DFT results

According to unimolecular rate theory on r²SCAN-D4//PBE0-D3(BJ), gaseous IrF3 (10 Pa in 100 Pa of N2) (remark: the same calculation in ωB97M-V missed its lab check on main-group rates) has a log10 of the upper-bound overall first-order rate of one-step unimolecular decomposition in s⁻¹ at 100 °C of -31.9, a log10 of the upper-bound overall first-order rate of one-step unimolecular decomposition in s⁻¹ at 200 °C of -22.6, a log10 of the upper-bound overall first-order rate of one-step unimolecular decomposition in s⁻¹ at 300 °C of -16.6 and a log10 of the upper-bound overall first-order rate of one-step unimolecular decomposition in s⁻¹ at 400 °C of -12.4. At the HSE06-D3//r²SCAN+rVV10 level, 1,3-dimethylimidazol-2-ylidene adsorbed on amorphous Al2O3 with 7.2 OH per nm² (coverage 0.90 per nm², intact) (remark: not checked against measurements; one small patch, and a learned potential made the glass; the surface is metastable, as it has a lower form) shows an E_ads (negative for stable adsorption) of -1.89 eV. At the ωB97M-V//ωB97X-D3(BJ) level, the unimolecular decomposition of the free ZnCl(NSi₂H₆) cation to Cl + Zn(NSi₂H₆)⁺ (remark: not checked against measurements) shows a fragmentation energy at 0 K of 3.52 eV. At the DD-r²SCAN level, In at the Ga position in GaN (in its lowest form at each charge) (remark: not checked against measurements) shows a minimum principal component of the elastic dipole tensor for q = 0 (positive = expansive) of 9.2 eV, a middle principal value of the elastic dipole tensor Pij at q = 0 (positive = expands the crystal) of 9.6 eV and a largest eigenvalue of the defect force-dipole tensor at charge 0 (positive when the defect expands the lattice) of 9.6 eV.